Calculated properties

Calculations on a neutral Te atom on Ge's site in Cl-covered Ge(001)-2×1 (cell cross-section 1.28 nm² parallel to the surface) with HSE06-D3(BJ)//r²SCAN+rVV10 (remark: r2SCAN+rVV10 missed its lab check; its electronic state is in doubt) yield an E_seg from the 9th to the 1st (top) atomic layer with that site's Cl going to the gas as ½ Cl2, negative if favorable of -0.33 eV.